{"formula": "Co2CuAl3", "sg": "Cmmm", "xc": "HSE06", "energy of formation [eV per atom]": -0.31}
{"formula": "Au2SnBi2", "sg": "P21/m", "xc": "PET-OMAD-S (machine-learned potential)", "energy of formation [eV per atom]": -0.04}
{"formula": "LuZr4", "sg": "I4/m", "xc": "r2SCAN", "energy of formation [eV per atom]": 0.08}
{"formula": "MoRu2Al", "sg": "P4/mmm", "xc": "LDA", "energy of formation [eV per atom]": -0.35}
{"formula": "Ta2V", "sg": "I4/mmm", "xc": "PET-OMAD-S (machine-learned potential)", "energy of formation [eV per atom]": 0.01}
{"formula": "Pt9AlGa2", "sg": "P-3m1", "xc": "PBEsol", "energy of formation [eV per atom]": -0.54}
{"formula": "Ge6S5Te", "sg": "C2/m", "xc": "r²SCAN-L", "remark": "doubtful: it includes the strain energy of another functional's geometry", "energy of formation [eV per atom]": -0.14}
{"formula": "Y7InO12", "sg": "Pm", "xc": "r²SCAN+rVV10", "energy of formation [eV per atom]": -3.57}
{"formula": "CoMoF6", "sg": "R-3", "xc": "r2SCAN", "remark": "not the ground state", "energy of formation [eV per atom]": -2.46}
{"formula": "β-divanadium hydride", "sg": "C2/m", "xc": "PET-OMAD-S (machine-learned potential)", "energy of formation [eV per atom]": -0.20}
{"formula": "Ba2ZnO3", "sg": "Pnma", "xc": "PBEsol", "energy of formation [eV per atom]": -2.28}
{"formula": "Sr2AlGeP", "sg": "P21/m", "xc": "LAK", "remark": "doubtful: it includes the strain energy of another functional's geometry", "energy of formation [eV per atom]": -0.81}
{"formula": "TaRhIr2", "sg": "P4/mmm", "xc": "PBEsol", "energy of formation [eV per atom]": -0.67}
{"formula": "BaIr2Cd", "sg": "R-3m", "xc": "rMS-RPBEl", "energy of formation [eV per atom]": 0.03}
{"formula": "HfV5W2", "sg": "I4/mmm", "xc": "HSE06", "energy of formation [eV per atom]": 0.12}
{"formula": "Sb3GaS4Te2", "sg": "Cm", "xc": "revTPSS", "remark": "doubtful: it includes the strain energy of another functional's geometry", "energy of formation [eV per atom]": -0.13}
{"formula": "Pb4SSe2Te", "sg": "P2/m", "xc": "SCAN+rVV10", "remark": "doubtful: it includes the strain energy of another functional's geometry", "energy of formation [eV per atom]": -0.50}
{"formula": "YTiPt4Al2", "sg": "P-6m2", "xc": "PBEsol", "energy of formation [eV per atom]": -1.05}
{"formula": "YInN2", "sg": "I41/amd", "xc": "vdW-DF-cx", "remark": "doubtful: it includes the strain energy of another functional's geometry", "energy of formation [eV per atom]": -1.09}
{"formula": "Mg4ZnAl", "sg": "I422", "xc": "BLYP+SOC", "energy of formation [eV per atom]": -0.09}
{"formula": "Sc2Cd", "sg": "P63/mmc", "xc": "SevenNet-l3i5 (machine-learned potential)", "energy of formation [eV per atom]": -0.21}
{"formula": "Bi2TlO4F", "sg": "C2/m", "xc": "PBEsol", "energy of formation [eV per atom]": -1.29}
{"formula": "Ti6IrPd", "sg": "I4/mmm", "xc": "HSE06", "energy of formation [eV per atom]": -0.45}
{"formula": "Cs4STe", "sg": "R-3m", "xc": "PBEsol", "energy of formation [eV per atom]": -1.03}
{"formula": "AlIn3", "sg": "P63/mmc", "xc": "PET-MAD-S 1.6 (machine-learned potential)", "energy of formation [eV per atom]": 0.15}
{"formula": "Ag3NbSe2Te2", "sg": "Cmm2", "xc": "rSCAN", "remark": "doubtful: it includes the strain energy of another functional's geometry", "energy of formation [eV per atom]": -0.41}
{"formula": "Ba2Rh2Zn", "sg": "R-3m", "xc": "PET-OMat-S (machine-learned potential)", "energy of formation [eV per atom]": -0.26}
{"formula": "NaBaAs", "sg": "F-43m", "xc": "PBEsol+D3(BJ)", "energy of formation [eV per atom]": -0.82}
{"formula": "niobium disulphide (NbS2)", "sg": "P63/mmc", "xc": "rVV10", "energy of formation [eV per atom]": -1.16, "experiment": "NbS2 (phase not stated): formation enthalpy = -356 kJ/mol (298.15 K)"}
{"formula": "CaMg2Ag3", "sg": "P4/mmm", "xc": "HSE06", "energy of formation [eV per atom]": -0.21}
{"formula": "Ga5As4Sb", "sg": "Imm2", "xc": "PET-OMAD-S (machine-learned potential)", "energy of formation [eV per atom]": -0.26}
{"formula": "MgZn2WN4", "sg": "I-42m", "xc": "r2SCAN", "energy of formation [eV per atom]": -0.63}